Calculated properties

- clean InAs(110), recoil ejection of In from the surface, 1.57 nm² slab at 0 K, In launched along the outward normal from 0.72 Å below the top atom, 3 bonds to substrate As: r²SCAN molecular dynamics (remark: not checked against measurements) estimated asymptotic outward kinetic energy of In for an initial recoil energy of 6.49 eV 0.33 eV, estimated asymptotic outward kinetic energy of In for an initial recoil energy of 7.999 eV 1.95 eV